{"compound": "gas-phase ion-pair formation e⁻ + MgMeCl → MgMe⁺ + Cl⁻ + e⁻", "method": "B2GP-PLYP-D3(BJ)//ωB97X-D3(BJ)", "remark": "not checked against measurements", "thermochemical onset at 0 K [eV]": 7.92}
{"compound": "free-standing (001) slab of polar orthorhombic (Pca21) Hf0.5Zr0.5O2 with 6 cation layers", "system": "alternating hafnium and zirconium planes, polar c axis, 2 HCl taken up for every 26 Å² of each face, faces designated by the polarization as cut", "method": "r²SCAN on r²SCAN+rVV10 geometries", "remark": "not checked against measurements; the film left that phase as it relaxed, and what it became depends on the search; rough, as the bare film leaves this phase", "E_ads per HCl on the clean slab (negative if exothermic) [eV]": -1.445}
{"compound": "a-SiO2 with a surface OH coverage of 4.1 per nm²", "system": "tetrakis(tert-butoxo)hafnium adsorbed on a full inhibitor layer of butylphosphonic acid (bound by BuPO3H2 + OH* → PC4H10O3* + H2O; 3.4 per nm²), cell footprint 1.45 nm²", "method": "rev-vdW-DF2//r²SCAN+rVV10", "remark": "not checked against measurements; crowded by its periodic images; one patch of a glass that a learned potential made; the slab has a lower form", "adsorption energy for molecular (undissociated) adsorption, negative if favorable [eV]": -1.03}
{"compound": "two-atom system of uncharged P and Ag in free space", "system": "spin-polarized (unrestricted), lowest state found", "method": "scalar-relativistic r²SCAN", "⟨S²⟩ at 0.25 Å": 2.01, "⟨S²⟩ at 0.3 Å": 2.01, "⟨S²⟩ at 0.35 Å": 0.00, "⟨S²⟩ at 0.4 Å": 0.00, "⟨S²⟩ at 0.45 Å": 0.00, "⟨S²⟩ at 0.5 Å": 0.00}
{"compound": "InGaZnO4 (indium gallium zinc oxide)", "space_group": "P2/m", "system": "nearest-neighbor Vac_O–Zn_Ga pair, cations ordered, energetically most favourable configuration at each charge", "method": "HSE06", "remark": "not checked against measurements", "lowest principal value of the defect elastic dipole, q = -1, Fermi energy at the valence-band maximum (expansion positive) [eV]": -4.8, "P_2 (principal elastic dipole components ordered P_1 ≤ P_2 ≤ P_3, positive = expansive), q = -1, E_F = E_VBM [eV]": -3.3, "P_1 in the -1 charge state for E_F = E_v (elastic dipole principal values ordered P_1 ≥ P_2 ≥ P_3, positive for dilatation of the crystal) [eV]": -1.9}
{"compound": "CH3C(CH2)CHC(CH2)CH2 on Ru(10-15)", "method": "rev-vdW-DF2", "remark": "this method missed its lab check", "formation energy w.r.t. CH4(g) + H2(g) [eV]": 3.74}
{"compound": "RhSi (rhodium silicide)", "space_group": "P213", "system": "Si_i", "method": "RPBE", "remark": "not checked against measurements; its lowest form is Si on Rh's site plus Rh interstitial", "effective energy of formation of the defect at 300 °C, stoichiometric crystal [eV]": 4.51, "complex binding energy for Si on Rh's site and Rh interstitial (isolated defects minus complex) [eV]": 2.58}
{"compound": "monoclinic HfO2", "space_group": "P21/c", "system": "interstitial F next to interstitial H, charge +1, spin 1/2, about C1 symmetry", "method": "HSE06", "total fluorine spin population [electrons]": 0.08, "total hydrogen spin population [electrons]": 0.00, "total hafnium spin population [electrons]": -0.02, "total oxygen spin population [electrons]": 0.94}
{"compound": "bare NiAl(110) surface", "system": "F atom (bonded to 2 Al of the surface) of reacted SF6 (split into F3S (on Ni) and 3 × F (on Al)), θ = 1.08 nm⁻²", "method": "r²SCAN ΔSCF on r²SCAN+rVV10 geometries", "remark": "not checked against measurements; other products may be lower", "ΔBE(F 1s) vs. F bonded to S in SF6(g) (adsorbate-free surface work function Φ added) [eV]": -5.22, "ΔBE_initial(F 1s) vs. F bonded to S in SF6(g), with Φ of the adsorbate-free surface added [eV]": -1.42, "screening term in ΔE_B(F 1s) relative to S-bound F in SF6(g), with the adsorbate-free work function φ added to the Fermi-referenced E_B [eV]": -3.80}
{"compound": "initially bare rutile TiO2(110), after replacing 7.8 O per nm² by 2 F each", "system": "removal of one surface atom as TiF4(g), 1.15 nm² cell", "method": "rev-vdW-DF2//r²SCAN+rVV10", "remark": "not checked against measurements; a rebuilt layer, which a real surface needn't reach; an upper bound; sensitive to the slab's thickness", "lowest removal energy found among the sites, with any ligands supplied by the surface [eV]": 3.20}
{"compound": "an interstitial O2 molecule in amorphous In2O3", "system": "at a site beside a void where it rests at charge 0 as a triplet O2 molecule, with O bonded to no metal, and O bonded to no metal", "method": "DD-PBE0", "remark": "a learned potential made the glass; not checked against measurements, and a related check on crystals missed; one site in one model; includes a lasting rearrangement of the glass", "E_c − ε(0/2-) [eV]": 0.10, "E_c − ε(-/2-) [eV]": 0.35}
{"compound": "gas-phase reaction Rh(thd)(CO)2 + NH3 → Rh(NH2)(CO)2 + Hthd", "system": "thd: 2,2,6,6-tetramethyl-3,5-heptanedionato", "method": "PBE0-D3(BJ)", "remark": "not checked against measurements", "ΔH(298 K) of reaction [kJ mol⁻¹]": 145.6, "reaction entropy ΔS_r (298 K, 1 bar) [J/(mol K)]": 57}
{"compound": "gas-phase dissociative ionization e⁻ + Re(O)Me → ReMe⁺ + O + 2 e⁻", "method": "r²SCAN-D4//ωB97X-D3(BJ)", "remark": "not checked against measurements; includes a large, rough spin-orbit shift", "thermochemical onset at 0 K [eV]": 13.76}
{"compound": "a-HfO2/a-InGaZn4O7 stack", "system": "O atom (bonded to 1 Zn at 1.96 Å and 2 Hf at 2.05 to 2.24 Å; 0.1 Å into the amorphous InGaZn4O7 from the interface) in a stack", "method": "HSE06 ΔSCF", "remark": "atoms' shifts narrowly missed their lab check; one small model of the interface", "O 1s chemical shift from the average binding energy in the bulk-like region of the amorphous InGaZn4O7 [eV]": -0.75}
{"compound": "Rh", "space_group": "Fm-3m", "system": "randomly placed interstitial H atoms, 2.9 for every 100 atomic sites of the perfect crystal", "method": "PBEsol", "density [g cm⁻³]": 12.6, "volume change relative to the perfect crystal with the same number of lattice sites (uncertainty at least 0.5 percentage points) [%]": 0.6}
{"compound": "bare, unpassivated (0001) surface of the α polymorph of Al2O3", "system": "surface Al atom (bonded to 5 O; 1.5 Å below the adsorbate-free surface's top heavy atom) beside reacted SiMe2(NMe2)2 (split into C4H12NSi (on Al and O) and C2H6N (on Al)), θ = 0.73 nm⁻²", "method": "PBEsol ΔSCF on r²SCAN+rVV10 geometries", "remark": "its lab check passed, but had no case like this; its calibration, in a metal, may not carry over; other products may be lower", "Al 2p3/2 binding energy (referenced to the vacuum level of the adsorbate-free surface, calibrated to one measured line) [eV]": 78.67}